Computed values

r²SCAN predicts that cubic HgSr3N (Pm-3m) has a magnetic moment per atom of 0.00 μ_B/atom.

r²SCAN predicts that orthorhombic MgSc3C4 (Immm) has a magnetic moment per atom of 0.00 μ_B/atom.

r²SCAN predicts that ZrCoGe (Pnma) has a magnetic moment per atom of 0.00 μ_B/atom.

r²SCAN gives monoclinic lithium metavanadate (P21/c) a magnetic moment per atom of 0.00 μ_B/atom.

r²SCAN gives monoclinic tristrontium tungstate (P21/c) a magnetic moment per atom of 0.00 μ_B/atom.

r2SCANh gives calcite-type InBO3 (R-3c) a magnetic moment per atom of 0.00 μ_B/atom.

HSEsol gives tetragonal In2GeSe (I-42d) a magnetic moment per atom of 0.00 μ_B/atom.

r2SCAN+rVV10 predicts that Cs2SmF5 (Pnma) (remark: 4f moments left out) has a magnetic moment per atom of 0.00 μ_B/atom.